Simulation summary

When a single Al adatom at an A-type step on Al(111) with W in every other edge site is calculated with transition-state theory on PBEsol (remark: the same calculation in r2SCAN+rVV10 missed its lab check on barriers; the adatom is metastable, as it's lower once it enters or rearranges the surface; the added element's arrangement is assumed), the rate per path of hopping on the terrace (25 °C) is 1.9e+09 s⁻¹, the rate per path of hopping on the terrace (100 °C) is 9.1e+09 s⁻¹, the rate per path of hopping on the terrace (250 °C) is 5.4e+10 s⁻¹ and the rate per path of hopping on the terrace (400 °C) is 1.5e+11 s⁻¹.
When an isolated Ag adatom at the A step of stepped Zr(0001) (square microfacet) is calculated with transition-state theory on PBEsol (remark: the same calculation in r2SCAN+rVV10 missed its lab check on barriers; only a scale, as the barrier is under 3 kT), the rate per path of hopping on the terrace (100 °C) is 9e+10 s⁻¹, the rate per path of hopping on the terrace (250 °C) is 2e+11 s⁻¹ and the rate per path of hopping on the terrace (400 °C) is 3e+11 s⁻¹.